Calculated properties

With r2SCAN+rVV10, we obtain for monoclinic RbBiSiS4 (P21/c, no. 14) a binding energy of the indirect exciton with lattice screening of 0.1091 eV, a phonon-screened binding energy Eb of the lowest-energy exciton of 0.1091 eV, a radius aX of the lowest-lying exciton (lattice polarisation included) of 5.7 Å, an energy below which phonons contribute 90% of the ionic screening of 65 meV and a relative decrease in exciton binding energy from phonon screening (lowest exciton, direct or indirect) of 56 %.
Calculations on monoclinic zirconium trisulphide (ZrS3) (P21/m, no. 11) with r2SCAN+rVV10 yield a binding energy of the indirect exciton with lattice screening of 0.1139 eV, a phonon-screened binding energy Eb of the lowest-energy exciton of 0.1139 eV, a radius aX of the lowest-lying exciton (lattice polarisation included) of 7.0 Å, an energy below which phonons contribute 90% of the ionic screening of 44 meV and a relative decrease in exciton binding energy from phonon screening (lowest exciton, direct or indirect) of 26 %.
Calculations on rhombohedral gallium monosulfide (GaS) (R-3m, no. 166) with r2SCAN+rVV10 yield a binding energy of the indirect exciton with lattice screening of 0.0801 eV, a phonon-screened binding energy Eb of the lowest-energy exciton of 0.0801 eV, a radius aX of the lowest-lying exciton (lattice polarisation included) of 10.7 Å, an energy below which phonons contribute 90% of the ionic screening of 44 meV and a relative decrease in exciton binding energy from phonon screening (lowest exciton, direct or indirect) of 33 %.